Calculated properties

Task: estimate the DFT (PBEsol) result for Li3Ba3SbBi2 (P-62m).
Answer: hole mass (harmonic mean over directions) 0.157 m_e, shear modulus (Hill average) 17.56 GPa, Young's modulus (Hill average) 43.97 GPa, elastic constant C11 42.22 GPa, elastic constant C12 18.56 GPa and elastic constant C13 21.96 GPa

Q: What does hybrid DFT (HSE06) give for In2Al3PAs4(010) surface (Cm) (4.1-Å-thick slab)?
A: The ionization potential is 5.98 eV.

Task: estimate the DFT (r2SCAN) result for Rh8Ni(001) surface (I4/mmm) (3.8-Å-thick slab).
Answer: density of states within about 0.2 eV of the Fermi level 2.183 states/eV per atom

Task: estimate the hybrid DFT (HSE06) result for RhPdNiAl(110) surface (F-43m) (6.3-Å-thick slab) (remark: doubtful: it includes the strain energy of another functional's geometry).
Answer: surface energy 1.33 J/m²

Task: estimate the hybrid DFT (HSE06) result for BaMgBiF (P4/nmm).
Answer: volume 27.0 Å³ per atom

Q: What does r2SCAN0 give for rhenium on the magnesium site in beta-NaFeO2-type magnesium silicon nitride (25% Re-doped) (remark: doubtful)?
A: The computed widest gap near the Fermi level is 2.323 eV.
Experimentally, undoped MgSiN2 (Pna21) has a band gap of 5.6 eV (X-ray emission and absorption).

Task: estimate the DFT (r2SCAN) result for CoGa2(010) surface (Fddd) (4.3-Å-thick slab).
Answer: mean distance to the nearest neighbour 2.326 Å, distance between the film's outermost nuclei 3.516 Å and shortest distance between two atoms 2.271 Å

Q: What does SevenNet-0 (machine-learned potential) give for gallium on the zinc site (site 2 of 3) in Ba2Zn4In3Sn (C222) (1 out of 12)?
A: The substitution energy is -0.16 eV.

Q: What does optB88-vdW give for Sr4Au4BiSb (P4/m) (remark: doubtful: it includes the strain energy of another functional's geometry)?
A: The energy of mixing from Sr2Au2Bi and Sr2Au2Sb in the P4/mbm structure is 0.082 meV/atom.

Q: What does DFT (r2SCAN) give for a slab model of the (10-10) surface of CuIn (ca. 11 Å thick, outermost indium exchanged for aluminum)?
A: The work function is 4.55 eV.

Task: estimate the r2SCAN+D3(BJ)-ATM result for barium oxide(10-10) surface (P63/mmc) (3.9-Å-thick slab).
Answer: ionization potential 3.08 eV
When BaO (Fm-3m) is measured, the ionisation energy is 5 eV (photoemission threshold).

Q: What does BEEF-vdW give for a neutral Cu-on-Ga antisite in LaCuZnGa2 (I-4m2) (25-atom cell, from the pure elements) (remark: doubtful: it includes the strain energy of another functional's geometry)?
A: The formation energy is 0.80 eV.

Task: estimate the r2SCAN+D3(BJ) result for an isolated sheet of ZrSSe (P2/m) (2-layer slab).
Answer: ionization potential 6.20 eV

Q: What does TM give for RuCo6Rh2 (Immm) (remark: doubtful: it includes the strain energy of another functional's geometry)?
A: The energy of mixing from RuRh8 and RuCo8 in the I4/mmm structure is 110.7 meV/atom.

Task: estimate the DFT (r2SCAN) result for the (110) surface of CaAuBi (F-43m) (4.8 Å film).
Answer: electron affinity 3.14 eV

Q: What does DFT (PBEsol) give for Co4PdAl5(101) surface (P4/mmm) (11.0-Å-thick slab)?
A: The work function is 4.16 eV.

Task: estimate the LAK result for silicon carbide (P3m1).
Answer: median energy of the optical transitions 8.452 eV

Q: What does DFT (PBEsol) give for germanium on the aluminum site in VMnFeAl (F-43m) (1 out of 8)?
A: The lattice constant a is 5.681 Å, the mean distance from the doped site to its 8 nearest neighbours is 2.455 Å and the change in volume per atom is -0.302 %.

Task: estimate the DFT (PBEsol) result for the (110) surface of LaSc2Al3 (P4/mmm) (7.3 Å film).
Answer: density of states within about 0.2 eV of the Fermi level 1.054 states/eV per atom

Q: What does DFT (r2SCAN) give for Mg5SSe4 (Immm)?
A: The formation energy is -1.50 eV per atom.

Task: estimate the hybrid DFT (HSE06) result for tin on the titanium site (site 1 of 4) in Ti4VC2N3 (R3m) (1 out of 16).
Answer: density of states within about 0.4 eV of the Fermi level 0.267 states/eV per atom

Task: estimate the r2SCAN+SOC result for silicon on the germanium site in K4Au7Ge2 (R-3m) (1 out of 4) (remark: doubtful: it includes the strain energy of another functional's geometry).
Answer: substitution energy -0.21 eV

Task: estimate the PBEsol+DMFT result for HfZrMoO6 (P1).
Answer: largest lasting moment of a d shell in the paramagnet 1.737 μB and largest instantaneous moment of a d shell 2.162 μB

Task: estimate the rev-vdW-DF2 result for NbMo2Se6 (Cm) (remark: doubtful: it includes the strain energy of another functional's geometry).
Answer: formation energy -0.74 eV per atom

Task: estimate the SevenNet-0 (machine-learned potential) result for erbium on the yttrium site in A-type yttrium oxide (P-3m1) (1 out of 12).
Answer: substitution energy -0.21 eV

Q: What does DFT (PBEsol) give for HfZr4Ag (P4/mmm)?
A: The density of states within about 0.2 eV of the Fermi level is 1.066 states/eV per atom, the shear modulus (Hill average) is 37.92 GPa, the Young's modulus (Hill average) is 101.5 GPa, the elastic constant C11 is 158.9 GPa, the elastic constant C12 is 52.83 GPa and the elastic constant C13 is 95.64 GPa.

Q: What does DFT (r2SCAN) give for CaIr2RhAl4(10-10) surface (R-3m) (3.6-Å-thick slab)?
A: The mean distance to the nearest neighbour is 2.511 Å, the distance between the film's outermost nuclei is 4.407 Å and the shortest distance between two atoms is 2.288 Å.

Q: What does HSE12s give for a slab model of the (100) surface of RuCoNiAl (around 7 Å in thickness)?
A: The computed band gap is 0.00 eV.

Task: estimate the MS2 result for a neutral Ta vacancy in K3ScTa2O9 (P-3m1) (30-atom cell).
Answer: density of states within about 0.4 eV of the Fermi level 0.515 states/eV per atom

Task: estimate the SCAN+rVV10 result for Cs2CdGeS2O2 (C2).
Answer: computed band gap 2.27 eV

Q: What does HSEsol give for Ca2PbSnO6(010) surface (P21/c) (11.6-Å-thick slab)?
A: The electron affinity is 4.94 eV.

Q: What does SevenNet-0 (machine-learned potential) give for zinc on the cadmium site (site 1 of 3) in Cd6S5Se (P-4m2) (1 out of 12)?
A: The substitution energy is -0.25 eV.